With TASK, we obtain for an O vacancy with added S near the interface of amorphous SiO2 on amorphous InGaZnO4 (0.7 Å into the amorphous InGaZnO4 from interface 2) (remark: one site in one model; shallow levels aren't counted) a stable charge with the Fermi level at the VBM of amorphous InGaZnO4 of 2 e and a stable charge with the Fermi level at the CBM of amorphous InGaZnO4 of 0.00 e.